DFT results

| Crystal | Space group | Case | Method | Remark | Result | experiment |
|---|---|---|---|---|---|---|
| Si3H | - | sheet | LDA | - | E_vac − E_CBM 3.99 eV | - |
| Li4NF | I41/a, no. 88 | C_N defect, sublattice concentration 1/8 | PBE | doubtful: it includes the strain energy of another functional's geometry | ΔE_sub 3.62 eV | - |
| TiTaC2 | R-3m, no. 166 | (11-20) surface, film 4.6 angstroms in thickness | PBE | doubtful: it includes the strain energy of another functional's geometry | γ_surf 3.78 J m-2 | - |
| YSc2In3N6 | C2/m | (100) surface, 13.9 Å film | SevenNet-l3i5+D3(BJ) (machine-learned potential) | - | γ_surf 1.34 J m-2 | - |
| rock-salt LaSb | Fm-3m, no. 225 | - | PBE | - | near-Fermi-level density of states (DOS, window half-width ≈ 0.2 eV) 0.145 states/eV per atom | - |
| Al4BSbAs4 | Imm2, no. 44 | - | PBE+D4 | doubtful: it includes the strain energy of another functional's geometry | formation energy per atom -0.20 eV/atom | - |
| Hf4TlSn2 | Cmmm, no. 65 | - | LDA | - | calculated energy band gap 0.00 eV | - |
| Na2ReI4Br2 | - | atomically thin sheet | r²SCAN | doubtful: it includes the strain energy of another functional's geometry | mixing energy relative to isostructural Na2ReI6 and Na2ReBr6 sheets 1.362 meV per atom | - |
| Ga2InAlO6 | Cm, no. 8 | - | PBEsol | - | formation energy per atom -2.14 eV/atom | - |
| NbSiC2 | P63mc, no. 186 | (11-20) surface, film 8.0 angstroms in thickness | PET-MAD-S 1.6 (machine-learned potential) | - | γ_surf 2.01 J m-2 | - |
| MgZnO2 | Pmma, no. 51 | Al_Zn defect, with 12.5% aluminum, at +2% equibiaxial strain parallel to the (100) plane ({0001} in the hexagonal setting) | PBE+D3(BJ) | - | calculated maximum bandgap in the neighbourhood of the Fermi energy 1.369 eV; calculated ε(lowest unoccupied) − ε(highest occupied) 0.000 eV | Mg0.5Zn0.5O (alloy): band gap 4.5 eV (film, metastable solid solution) |
| Sn4S5TeSe2 | Cm, no. 8 | - | PBEsol | - | near-Fermi-level density of states (DOS, window half-width ≈ 0.4 eV) 0.168 states/eV per atom; energy relative to the composition-weighted average of Sn4S5Se3 and Sn4S5Te3 in their R3m forms 4.781 meV per atom | - |